Simulation summary

| Crystal | Symmetry | Theory | V/N [Å3/atom] |
|---|---|---|---|
| In2AlP2As | I-4m2 | DFT-PBEsol | 24.4 |
| FrRbCu2Te2 | C2/m | HSEsol | 31.9 |